Computed values

crystal  case  functional  remark  result
bare anatase TiO2(101)  I atom (in H2ISi; bonded to Si, and to Ti of the surface) of reacted SiH2I2 (split into H2ISi (on O and Ti) and I (on Ti)), coverage 0.86 per nm²  PBEsol ΔSCF on r2SCAN+rVV10 geometries  not checked against measurements; other products may be lower  I 3d5/2 binding energy minus that of I bonded to Si in gaseous SiH2I2 -1.04 eV
adsorbate-free cubic-phase TaN(100) with structural distortion  I atom (bonded to Si, and to Ta of the surface; one of 2 alike) of intact adsorbed SiH2I2, coverage 0.65 per nm²  RPBE ΔSCF on r2SCAN+rVV10 geometries  not checked against measurements; the thin slab distorts; the surface is metastable, as it has a lower form; the slab is probably too thin, so it may be 0.4 eV off; at best metastable, as a reacted form is lower  I 3d5/2 binding energy shift relative to I bonded to Si in gas-phase SiH2I2 (work function of the adsorbate-free surface added) -3.01 eV
hydroxylated monoclinic ZrO2(-111), with 4.5 bridging OH per nm²  I atom (bonded to Hf; one of 2 alike) of intact adsorbed HfI4, coverage 0.75 per nm²  PBEsol ΔSCF on r2SCAN+rVV10 geometries  not checked against measurements; a bond of the surface opens  I 3d5/2 binding energy minus that of I bonded to Hf in gaseous HfI4 -2.87 eV